{"formula": "Tb3Cu3Sb4", "sg": "I-43d", "case": "(100) surface, ending in half a plane of Tb2Cu2 over 2 Sb, from the bulk band edges", "xc": "DFT (r2SCAN)", "remark": "4f levels left out", "ionization potential [eV]": 4.03}
{"formula": "trigonal K₂GeF₆", "sg": "No. 164", "case": "(0001) slab, K-terminated, with 3 F beneath, from the bulk band edges", "xc": "hybrid DFT (HSE06)", "ionization potential [eV]": 9.53}
{"formula": "rhombohedral BaSr₂V₂O₈", "sg": "No. 166", "case": "(0001) slab, Sr-terminated, with 3 O beneath, from the bulk band edges", "xc": "DFT (r2SCAN)", "ionization potential [eV]": 5.09}
{"formula": "cubic Mg₃NF₃", "sg": "No. 221", "case": "(210) slab, terminated by a half-occupied layer of MgF₂, with Mg₂NF beneath, from the bulk band edges", "xc": "DFT (r2SCAN)", "ionization potential [eV]": 5.76}
{"formula": "Ag3FeF8", "sg": "P1", "case": "(010) surface, ending in F over F and 2 Ag, from the bulk band edges", "xc": "hybrid DFT (HSE06)", "ionization potential [eV]": 7.18}
{"formula": "cubic Ca₆ZrSe₈", "sg": "No. 225", "case": "(210) slab, Se-terminated, with Ca₂ZrSe₂ beneath, from the bulk band edges", "xc": "hybrid DFT (HSE06)", "ionization potential [eV]": 5.79}
{"formula": "tetragonal CuCr₂O₄", "sg": "No. 141", "case": "(110) slab, terminated by a half-occupied layer of Cu, with 2 O beneath, from the bulk band edges", "xc": "hybrid DFT (HSE06)", "ionization potential [eV]": 6.57}
{"formula": "monoclinic Zn₂WO₄", "sg": "No. 15", "case": "(010) slab, terminated by 2 O, with 2 Zn beneath, from the bulk band edges", "xc": "hybrid DFT (HSE06)", "ionization potential [eV]": 5.91}